HSE06 gives Ta₂CrCo (P4/mmm, #123) an elastic constant C13 of 131.5 GPa, an elastic constant C33 of 444.8 GPa, an elastic constant C44 of 71.56 GPa, a Poisson's ratio from the Hill-averaged bulk and shear moduli of 0.333, a longitudinal wave velocity of the polycrystalline aggregate of 5.114 km s⁻¹ and a transverse sound velocity vt of the polycrystalline aggregate of 2.558 km s⁻¹.
r²SCAN predicts that MnNi₆Cu (P4/mmm, #123) has a density of states within about 0.2 eV of the Fermi energy of 0.764 states/eV per atom, a spin polarization P close to the Fermi level of -58.90 %, a Voigt–Reuss–Hill shear modulus of 92.84 GPa, a Young's modulus E in the Hill approximation of 240.5 GPa, an elastic constant C11 of 263.4 GPa and an elastic constant C12 of 164.3 GPa.
r2SCAN+D3(BJ) gives VPtSe₃Te (Cm, #8) (+3% biaxial strain in the (100) plane) a mean atomic volume of 22.5 Å³ per atom.
PET-OMat-S (machine-learned potential) gives Co₃Ni₂ (P-3m1, #164) (remark: without LO-TO splitting) a highest Γ-point phonon frequency of 287 cm-1.
MACE-MPA-0 (machine-learned potential) predicts that Mo₄AlSn (I422, #97) has an elastic constant C44 of 36.37 GPa and a Poisson's ratio from the Hill-averaged bulk and shear moduli of 0.418.
r2SCAN+D3(BJ) predicts that C₁₂H₁₂Cl₄AuN₂ (P-1, #2) (at 0.5 GPa) has a lattice parameter a of 6.649 Å, a cell parameter along the b axis of 7.272 Å, a c-axis lattice parameter of 8.220 Å, a mass per unit volume of 2.492 g/cc, an average nearest-neighbor distance of 1.306 Å and a shortest C nearest-neighbour distance of 1.078 Å.
AM05 gives Ti₃Co₂Cu₂ (I4/mmm, #139) a density of states within about 0.2 eV of the Fermi energy of 0.868 states/eV per atom, a spin polarization P close to the Fermi level of -30.27 % and a maximum atom-resolved spin moment of 0.378 μB.
vdW-DF-C09 gives Sn3Hg3Se2Te4 (C2/m) (C2/m order with 50% unlike pairs) (remark: doubtful: it includes the strain energy of another functional's geometry) an E_form of -0.26 eV/atom.
HSE06 predicts that NaNi2In2 (C2/m) has a calculated VBM–CBM gap of 0.00 eV.
SevenNet-l3i5 (machine-learned potential) predicts that ZnHg₄Se₂Te₃ (I-4m2, #119) has a frequency of the lowest Γ-point optical mode (negative values denote imaginary frequencies) of 14.12 cm-1.
SevenNet-l3i5 (machine-learned potential) predicts that TiNiZn₅ (P4/mmm, #123) (+2.4% biaxial strain in the (001) plane) has a mean atomic volume of 15.5 Å³ per atom.
PET-OMAD-S (machine-learned potential) predicts that In₅P₂Sb₃ (Imm2, #44) has a Voigt–Reuss–Hill shear modulus of 21.87 GPa, a Young's modulus E in the Hill approximation of 57.01 GPa, a Poisson's ratio from the Hill-averaged bulk and shear moduli of 0.304, an empirical Vickers hardness estimate of 3.302 GPa, a longitudinal wave velocity of the polycrystalline aggregate of 3.772 km s⁻¹ and a transverse sound velocity vt of the polycrystalline aggregate of 2.003 km s⁻¹.
r²SCAN predicts that Ni₄CuAgIn₆ (P2/m, #10) (+2.4% uniaxial strain along [100], other dimensions held) has a density of states within about 0.4 eV of the Fermi energy of 0.443 states/eV per atom, an elastic strain energy of 5.382 meV/atom and a stress along the uniaxial loading direction (positive for tension) of 3.812 GPa.
HSE06 predicts that Pd₃Cu₂In₂ (R-3m, #166) (+1% biaxial strain in the (0001) plane) has a density of states within about 0.2 eV of the Fermi energy of 0.293 states/eV per atom, an elastic strain energy of 2.413 meV/atom and a mean biaxial stress (tension positive) of 2.445 GPa.
GGA-PBEsol gives Ni₆Ag₂SnPb₁₁ (Pm, #6) a mean atomic volume of 21.8 Å³ per atom.
BEEF-vdW predicts that Pb₂Mg₂SSe₃ (P4mm, #99) (remark: without LO-TO splitting) has a highest Γ-point phonon frequency of 271 cm-1.
MACE-MPA-0 (machine-learned potential) predicts that Pd₂NiSi₂ (P3m1, #156) has an E_form of -0.13 eV/atom.
GGA-PBEsol predicts that SbNO (I212121) (-3% uniaxial strain along [001]) has a hole effective mass mh* harmonically averaged over directions of 2.589 m₀, an elastic strain energy of 0.723 meV/atom and a stress along the uniaxial loading direction (positive for tension) of -0.381 GPa.
HSE06 gives CsPbBr3 (P4/mbm) an onset of the high-absorption region (α ≥ 10/μm) of 3.554 eV, a R at 589 nm of 12.13 %, a RI at 589 nm of 2.069, an optical constant k at λ = 589 nm of 0.000, a RI at 193 nm of 1.522 and an optical constant k at λ = 193 nm of 0.707.
PET-OMat-S (machine-learned potential) predicts that TaPd₂Au (I4/mmm, #139) has a frequency of the lowest Γ-point optical mode (negative values denote imaginary frequencies) of 110.7 cm-1.
LDA predicts that CaTe (R-3m) has an electron effective mass m* of 0.27 m₀.
MACE-MPA-0 (machine-learned potential) predicts that CdCuTiSe₄ (I-4, #82) (remark: doubtful: it relaxed to a cell whose proportions differ from the given one's by over 8%) has a frequency of the lowest Γ-point optical mode (negative values denote imaginary frequencies) of 37.94 cm-1.
evGW0@r2SCAN predicts that C16H4Cl4N4 (P-1) (+1% biaxial strain in the (010) plane) has a calculated Eg^dir of 3.325 eV.
GGA-PBEsol gives Mo₁₀Si₆C (P-31m, #162) a mean atomic volume of 13.6 Å³ per atom.